Within HSE06, a P atom occupying a N lattice site next to a Mn atom occupying a Ga lattice site in wurtzite GaN (charge +1, spin 3/2, about Cs symmetry, nucleus: Ga with 4 N at 1.92 to 1.99 Å, 2.92 Å from the atom with the most spin) (remark: the isotropic part lacks core polarization) is found to have a principal ⁶⁹Ga hyperfine value (smallest in size) of 17.9 MHz, a principal ⁶⁹Ga hyperfine value (middle in size) of 18.0 MHz and a principal ⁶⁹Ga hyperfine value (largest in size) of 21.2 MHz. SiCl4 adsorbed on (100)-oriented, Co/Si-terminated CoSi after prior adsorption of 3.4 CH2CHCH2 per nm² (surface cell area 1.17 nm²) was studied in r2SCAN+rVV10//rev-vdW-DF2 (remark: the same calculation in rev-vdW-DF2 missed its lab check on clean surfaces; the slab's lower magnetic state isn't used), where its adsorption energy (negative if bound) equals -0.43 eV. the reaction Ir(EtCp)(cod)* → Ir(EtCp)* + cod* on Ir(211) precovered with 1.1 (EtCp) per nm² (1.82 nm² cell, cod: 1,5-cyclooctadiene) was studied in RPBE//rev-vdW-DF2 (remark: the layer rearranges into a higher form than its reference, and a lower one may exist; close to its periodic image, so may depend on the cell's size; the search may have missed a lower arrangement of the layer; only an estimate, as no saddle converged), where its energy of the transition state relative to the gas-phase reactant equals 0.75 eV. Te on a lattice site next to Te on a lattice site in Si-I (minimum-energy configuration at every charge state) was studied in HSE06, where its transition level above the valence band top at a hydrostatic volume change of -1.5% (+2/+1) equals 0.794 eV, its transition level above the valence band top at a hydrostatic volume change of +1.5% (+2/+1) equals 0.826 eV, its transition level above the valence band top at -2% biaxial strain in the (001) plane in the most favourable orientation (+2/+1) equals 0.642 eV, its transition level above the valence band top at +2% biaxial strain in the (001) plane in the most favourable orientation (+2/+1) equals 0.612 eV, its transition level above the valence band top at -1% strain under uniaxial stress along [110] in the most favourable orientation (+2/+1) equals 0.732 eV and its transition level above the valence band top at +1% strain under uniaxial stress along [110] in the most favourable orientation (+2/+1) equals 0.783 eV. An O atom (in C8H24N4O3Ta; bonded to H and O) of the adsorbed product of the step O-Ta(NMe2)4* + O3 → O-Ta(NMe2)3(NMeCH2-OOOH)* (earlier: Ta(NMe2)5 binds at O-H and loses NMe2 as HNMe2) on SiO2(101) (α-cristobalite, single SiOH: 4.9 nm⁻²) (surface coverage 0.61 nm⁻²) was studied in r2SCAN on r2SCAN+rVV10 geometries (remark: the product may have lower forms), where its Bader charge of O (ground state) equals -0.56 e. AlI3* on Al3Ti(110) (Al-terminated) with 10.0 Cl per nm² pre-adsorbed (surface cell area 1.4 nm²) was studied in optB88-vdW//rev-vdW-DF2 (remark: the same calculation in rev-vdW-DF2 missed its lab check on clean surfaces; the surface itself rearranges; an adsorbed state may be short-lived; it may split as it lands; the layer has a lower arrangement that the search missed; may include a further rebuilding of the surface; it binds differently on the clean surface), where its change in adsorption energy from the clean surface (positive if weaker) equals 1.30 eV. the dangling bond of a carbon antisite (top-layer silicon site, bonded to three carbon atoms) near the polar-face 4H-SiC–SiO2 interface of model 4 (0.9 Å into the 4H-SiC from interface 1, the Si face, (0001), of 4H-SiC against SiO2, total charge 0, reaction: C-H + NH3 → C-NH2 + H2) was studied in HSE06 + transition-state theory with a kT/h prefactor (remark: one path at one site in one model; the bonds that change differ from those named; not checked against measurements), where its log10 of the zero-point-corrected forward rate per second (at 125 °C) equals -32.5, its log10 of the zero-point-corrected forward rate per second (at 400 °C) equals -13.7, its log10 of the zero-point-corrected reverse rate per second (at 125 °C) equals -24.1 and its log10 of the zero-point-corrected reverse rate per second (at 400 °C) equals -8.7. An O atom (neighbours Ga at 1.84 Å (which has 4 O), Zn at 1.97 Å (4 O), In at 2.19 Å (5 O); 3.22 Å from the defect) at an O vacancy holding one H (charge 0; as H on metal; the missing O was bonded to 2 In and 2 Zn; nearest metals In at 1.9 Å, Zn at 2.2 Å, In at 2.3 Å, Zn at 2.3 Å and In at 3.3 Å) in amorphous In-Ga-Zn oxide (In:Ga:Zn = 4:2:3) was studied in r2SCAN (remark: a learned potential made the glass; this form is never the stable one in HSE06), where its net s spin on the atom (in its PAW sphere) equals 0.009 electrons and its net p spin on the atom (in its PAW sphere) equals 0.071 electrons.